O vacancy with added S near the amorphous Al$_{2}$O$_{3}$/amorphous InGaZnO$_{4}$ interface, 0.6 Å into the a-Al$_{2}$O$_{3}$ from interface 1 by HISS (remark: one site in one model; shallow levels aren't counted; includes a wider rearrangement of the stack; its depth differs with its charge) -> stable charge state at the VBM of amorphous InGaZnO$_{4}$ 4 e, defect charge state with the Fermi level at the conduction band edge of amorphous InGaZnO$_{4}$ 0.00 e
near-interface O vacancy with 2 N substituted for 2 O beside it, for amorphous SiO$_{2}$ on amorphous InGaZnO$_{4}$, 1.3 Å into the a-InGaZnO$_{4}$ from interface 1 by r2SCAN (remark: one site in one model; shallow levels aren't counted; the defect moves or rebonds away from this site; a nearby site is lower; a lower state of another sort isn't counted; includes a wider rearrangement of the stack) -> stable charge state at the VBM of amorphous InGaZnO$_{4}$ 4 e, defect charge state with the Fermi level at the conduction band edge of amorphous InGaZnO$_{4}$ 0.00 e